First-principles data

ScIn2AlN4 (I-4, no. 82) by r²SCAN+D3(BJ) -> theoretical band gap 2.11 eV
Au4CuGa2 (Pbam, no. 55) by GGA-PBEsol -> lowest optical phonon at the zone centre (negative if imaginary) 27.55 cm⁻¹
Hf2TaNb3W2Si4 (Pm) by GGA-PBEsol -> volume 16.0 Å³ per atom
Al8Si (I4/mmm, no. 139) by r²SCAN -> density of states within about 0.4 eV of the Fermi level 0.381 states/eV per atom
Fe2Ni3 (C2/m, no. 12) by MACE-MPA-0 (machine-learned potential) -> volume 11.4 Å³ per atom
MnBiS2Br(100) (C2/m, no. 12), 6.2 Å thick by r²SCAN (remark: not the ground state) -> ionization potential 4.25 eV
Zr3Nb2MoN6 (P-6m2, no. 187), V_N⁰ (site 2 of 3), 48-atom host supercell, chemical potentials taken from the elemental phases by r²SCAN+SOC (remark: doubtful: it includes the strain energy of another functional's geometry) -> formation energy 3.26 eV
Sr2CoOsO6 (I4/m), (100) surface, 8.2 Å film by r²SCAN+rVV10 -> work function 4.63 eV
RuIr3S8 (R-3) by GGA-PBEsol -> volume 15.0 Å³ per atom
MgCuAs (P3m1) by MACE-MPA-0 (machine-learned potential) -> elastic constant C11 120.2 GPa, elastic constant C12 61.38 GPa, elastic constant C13 32.04 GPa, elastic constant C33 89.63 GPa, elastic constant C44 -11.55 GPa
BiInSb2Se6 (Cm) by rVV10 -> formation energy -0.33 eV per atom
Au2Cu3(0001) (R-3m, no. 166), 7.1 Å thick by PET-MAD-S 1.6 (machine-learned potential) -> surface energy 1.25 J/m² [lab value: Cu0.6Au0.4 (alloy): mean surface energy 0.93 J/m² (1123 K)]
RbKLiAs (P2_1/m, no. 11) by HSE -> mean electron effective mass 0.19 electron masses
Ca2Rh2Sb (C2/c) by r²SCAN+SOC (remark: doubtful: it includes the strain energy of another functional's geometry) -> formation energy -0.76 eV per atom
Al3Ga5P4As4 (P-1, no. 2) by GGA-PBEsol -> mean distance from Ga to its 6 nearest neighbours 2.609 Å
Ti6PtGe2(10-10) (P-62m, no. 189), 6.2 Å thick by GAM -> density of states within about 0.2 eV of the Fermi level 1.575 states/eV per atom
Zn3N2 (Ia-3, no. 206), Ge_N (site 1 of 2), substitution level 1/16 by DFT-LDA (remark: doubtful) -> net spin moment of the cell 0.470 μB, largest spin moment on one atom 0.188 μB
Mg2GeO4 (I4_1/amd, no. 141) by DFT-LDA -> theoretical widest gap near the Fermi level 3.299 eV, theoretical gap between filled and empty levels 3.299 eV [lab value: Mg2GeO4 (spinel, Fd-3m): optical gap 5.1 eV (film, spectroscopic ellipsometry)]
BaCaAu2Sb2 (P-3m1, no. 164), V_Ca⁰, simulation box of 24 atoms by HSE -> theoretical gap between filled and empty levels 0.000 eV
VMo3B4 (Pm) by GGA-PBEsol -> longitudinal speed of sound in a polycrystal 8.369 km/s, transverse speed of sound in a polycrystal 4.770 km/s, elastic Debye temperature 735.5 K
Hf2Ti3CN4(110) (I4mm, no. 107), 6.5 Å thick by GGA-PBEsol -> surface energy 1.55 J/m²
FeIrB(010) (Fdd2, no. 43), 9.7 Å thick by r²SCAN -> net magnetic moment 1.00 μB per atom
RbKCd2As2 (P-3m1), (11-20) surface, 11.3 Å film by r²SCAN+SOC (remark: doubtful: it includes the strain energy of another functional's geometry) -> surface energy 0.47 J/m²
B4CO4 (I-4) by r²SCAN+D4 -> formation energy -1.88 eV per atom